We ran DFT (r2SCAN) on CrGeNi14 [P4/mmm] and found that its volume is 10.8 Å³ per atom. When Ca2NiIr3Sn4 [P-4m2] is calculated with DFT (r2SCAN), the states at the Fermi level is 0.58 per eV per atom. When As4Cu2Fe2Sr3 [P2/c] is calculated with DFT (r2SCAN), the shear modulus is 40.9 GPa, the Young's modulus is 102 GPa, the Poisson ratio is 0.24, the density is 5.53 g/cm³, the hydrostatic bulk modulus is 64.9 GPa and the universal anisotropy index is 0.17. When Cs2GaTiS4 [Fddd] is calculated with r²SCAN+rVV10, the energy above hull is 100 meV/atom, the cohesive energy is 4.11 eV/atom and the density is 3.42 g/cm³.